r2SCAN run on ScGeNbO6 in P21/c finished: density ρ = 5.26 g/cc, energy relative to the most stable decomposition products = 45 meV per atom, cohesive energy = 6.29 eV per atom
r²SCAN+rVV10 run on ScFe2SbS5 in P21/m finished: density ρ = 3.78 g/cc, cohesive energy = 4.47 eV per atom, D(EF) = 0.283 per eV per atom